[DFT-r2SCAN] CrCuS2 (space group R3m), under biaxial strain of +3% in the (0001) plane, other dimensions fixed: avg. NN distance rNN = 2.318 Å, minimum first-shell distance around S = 2.217 Å, maximum first-shell bond length around sulfur = 2.547 Å